Computed values

| Crystal | Symmetry | Case | Method | Remark | Substitution energy E<sub>sub</sub> [eV] |
|---|---|---|---|---|---|
| trigonal SnTiSe<sub>4</sub> | #164 | Ta dopant on a Ti site (Ta<sub>Ti</sub>), 1/6 substitution | r2SCAN+D3(BJ) | - | 1.2 |
| monoclinic Al<sub>4</sub>PtCa | #11 | Zn dopant on an Al site (Zn<sub>Al</sub>) (4-fold site), 1/16 substitution | r2SCAN+SOC | doubtful: it includes the strain energy of another functional's geometry | 0.6 |
| monoclinic ordered In<sub>0.125</sub>Al<sub>0.875</sub>N | #6 | As dopant on a N site (As<sub>N</sub>) (site 5 of 8), 1/16 substitution | r2SCAN | doubtful | 5.6 |
| Y2Pt3AuAl4 | P-4m2 | Pd substituting for Pt (4-fold site), 1 in 12 | PBEsol | - | 0.3 |
| cubic InPd<sub>3</sub> | #221 | Bi dopant on a Pd site (Bi<sub>Pd</sub>), 1/24 substitution | PET-OMat-S (machine-learned potential) | - | 0.1 |
| 3C-silicon carbide | - | Te dopant on a Si site (Te<sub>Si</sub>), 1/16 substitution | r2SCAN | - | 7.2 |
| Ca2Pd4Ge3Si | C222 | Zr substituting for Ca, 1 in 6 | PBEsol | doubtful | 0.7 |
| triclinic ordered PtSe<sub>1.6</sub>Te<sub>0.4</sub> | #2 | Sb dopant on a Se site (Sb<sub>Se</sub>) (site 1 of 4), 1/16 substitution | rev-vdW-DF2 | doubtful: it includes the strain energy of another functional's geometry | 0.2 |
| WCrO4 | Cmmm | Bi substituting for W, 1 in 4 | HSE06 | not the ground state; doubtful: the cells may be in different spin or electronic states, so their differences needn't come from the stated change | 3.0 |
| monoclinic ZnY<sub>2</sub>GeN<sub>4</sub> | #6 | S dopant on a N site (S<sub>N</sub>) (next to 2 Ge), 1/16 substitution | PBEsol | - | -1.7 |
| rhombohedral Ti<sub>4</sub>MgS<sub>8</sub> | #166 | N dopant on a S site (N<sub>S</sub>) (3-fold site), 1/32 substitution | r2SCAN | - | 0.7 |
| orthorhombic ordered CdS<sub>0.5</sub>Se<sub>0.5</sub> | #25 | Te dopant on a S site (Te<sub>S</sub>) (site 2 of 2), 1/6 substitution | r2SCAN | - | 0.6 |
| Mg6Pd2Zn | P-3m1 | Ag substituting for Mg (next to 3 Mg, 3 Pd and 1 Zn), 1 in 24 | r2SCAN | doubtful: the cell, or its vacuum, may be too small for this result | 0.0 |
| monoclinic Zn<sub>5</sub>Y<sub>2</sub>Si | #11 | Cu dopant on a Zn site (Cu<sub>Zn</sub>) (3-fold site), 1/20 substitution | PBEsol | - | 0.2 |
| monoclinic InTlNa<sub>2</sub>S<sub>4</sub> | #10 | Zn dopant on a Tl site (Zn<sub>Tl</sub>), 1/4 substitution | PBEsol | - | 0.1 |
| orthorhombic Ga<sub>2</sub>Ca<sub>2</sub>O<sub>5</sub> | #46 | S dopant on an O site (S<sub>O</sub>) (6-fold site), 1/20 substitution | r2SCAN+D4 | - | 4.1 |
| orthorhombic ordered Cs<sub>0.5</sub>Na<sub>0.5</sub>C | #57 | N dopant on a C site (N<sub>C</sub>) (5-fold site), 1/16 substitution | mBEEF | doubtful: it includes the strain energy of another functional's geometry | -0.4 |
| trigonal TlAg<sub>2</sub>NaSe<sub>2</sub> | #164 | As dopant on a Se site (As<sub>Se</sub>), 1/18 substitution | HSE06 | doubtful: it includes the strain energy of another functional's geometry | 1.8 |
| tetragonal Nb<sub>3</sub>Zr<sub>3</sub>C<sub>2</sub>N<sub>4</sub> | #99 | Ta dopant on a Nb site (Ta<sub>Nb</sub>) (site 1 of 3), 1/12 substitution | PET-OMAD-S (machine-learned potential) | - | 0.0 |
| tetragonal ZnCa<sub>2</sub>NAs | #123 | Sb dopant on an As site (Sb<sub>As</sub>), 1/6 substitution | WC | doubtful: it includes the strain energy of another functional's geometry | 0.4 |
| Ca2MgO3 | Immm | S substituting for O (site 2 of 2), 1 in 15 | LDA | doubtful: it includes the strain energy of another functional's geometry | 3.8 |
| LuPo | Fm-3m | Zr substituting for Lu, 1 in 16 | r2SCAN | - | 1.2 |
| tetragonal SnSrLi<sub>2</sub>Se<sub>4</sub> | #121 | Cd dopant on a Li site (Cd<sub>Li</sub>), 1/8 substitution | PET-OMAD-S (machine-learned potential) | - | 1.5 |
| monoclinic Bi<sub>2</sub>Se<sub>3</sub>O<sub>10</sub> | #15 | Sb dopant on a Se site (Sb<sub>Se</sub>) (3-fold site), 1/6 substitution | AM05 | doubtful: it includes the strain energy of another functional's geometry | -0.2 |
| YSc2Al | P4/mmm | La substituting for Y, 1 in 8 | r2SCAN+SOC | - | 0.2 |
| orthorhombic cadmium stannate | - | Se dopant on an O site (Se<sub>O</sub>) (5-fold site), 1/16 substitution | SevenNet-0+D3(BJ) (machine-learned potential) | - | 2.8 |
| orthorhombic aluminum tetraoxycarbide (Al<sub>4</sub>CO<sub>4</sub>) | #36 | As dopant on a C site (As<sub>C</sub>), 1/6 substitution | PBEsol | - | 2.8 |
| Ca4MgAg5 | P4/mmm | Hf substituting for Ca (8-fold site), 1 in 16 | vdW-DF-C09 | doubtful: it includes the strain energy of another functional's geometry | 1.1 |
| hexagonal Pt<sub>3</sub>CaB | #187 | Ga dopant on a B site (Ga<sub>B</sub>), 1/6 substitution | LDA | doubtful: it includes the strain energy of another functional's geometry | 0.1 |
| monoclinic Nb<sub>3</sub>Ca<sub>2</sub>O<sub>8</sub> | #12 | Sb dopant on a Nb site (Sb<sub>Nb</sub>) (site 2 of 2), 1/6 substitution | PBEsol | - | 3.8 |
| triclinic Ge<sub>7</sub>S<sub>3</sub>SeTe<sub>3</sub> | #1 | C dopant on a Ge site (C<sub>Ge</sub>) (site 3 of 7), 1/14 substitution | HSE06 | doubtful: it includes the strain energy of another functional's geometry | 4.3 |
| Th2Pd2In | P4/mbm | Ga substituting for In, 1 in 6 | HSE06 | - | 0.2 |